formula; system; functional; remark; ¹¹⁵In nuclear quadrupole coupling constant (C_Q) [MHz]
amorphous In-Zn oxide (In:Zn = 1:1); "In atom (bonded to 5 O; 3.19 Å from the defect) at an O vacancy holding one H (charge +1; as H on metal; the missing O was bonded to 4 In; nearest metals In at 2.1 Å, In at 2.2 Å, In at 2.8 Å, Zn at 3.2 Å and In at 3.2 Å)"; LAK on r2SCAN geometries; "such values missed their lab check, which had only other elements; a learned potential made the glass; includes a lasting rearrangement of the glass"; 225